DFT-r2SCAN gives CsK2YNb2O8 (space group P3m1) a V/N of 19 Å^3/atom. DFT-r2SCAN gives Hf5CuAl3 (space group P63/mcm) a volumetric mass density of 10.13 g/cm³, an energy above the convex hull of competing phases of 86 meV atom⁻¹, a cohesive energy of 5.47 eV/atom and a DOS at the Fermi level of 0.66 per eV per atom. r2SCAN+rVV10 predicts that cubic BaNbO3(100)/cubic V(100) has a work of separation of 4.63 J/m2, a shortest interatomic distance across the interface of 1.94 Å and a work function of BaNbO3 minus that of V of -1.13 eV. DFT-r2SCAN predicts that LaGe on Ge(110) has an interfacial energy γ of 0.490 J/m2. r2SCAN with HSE06 band edges gives LaGe on Si(111) a barrier height Φ_Bn of 0.245 eV and a barrier height Φ_Bp of 0.874 eV. HSE06+SOC predicts that a GaN/AlN heterostructure, strained to Al0.6875Ga0.3125N (10−10) (remark: this method failed a lab check: barrier for holes) has a barrier height for holes going from GaN to AlN of 0.920 eV. Experimentally, the interface of AlN with GaN (wurtzite) has a valence band offset of 0.6 eV (GaN's edge is the higher, nanostructure, nonpolar sidewall of thick nanorod heterostructure, polarisation-free, cross-sectional scanning photoelectron microscopy). r2SCAN+rVV10 gives cubic Nb3Pt(100)/hexagonal AlN(10-10), coincidence cell 2 a shortest interatomic distance across the interface of 2.08 Å and an interface dipole potential of 0.690 eV. HSE06+SOC predicts that an In0.4375Ga0.5625As0.1875P0.8125/In0.1875Al0.8125P heterostructure, strained to GaAs (001) has a barrier height for electrons going from In0.4375Ga0.5625As0.1875P0.8125 to In0.1875Al0.8125P of -0.196 eV, a barrier height for holes going from In0.4375Ga0.5625As0.1875P0.8125 to In0.1875Al0.8125P of 0.494 eV, a calculated band gap of In0.4375Ga0.5625As0.1875P0.8125 of 1.74 eV and a calculated band gap of In0.1875Al0.8125P of 2.04 eV.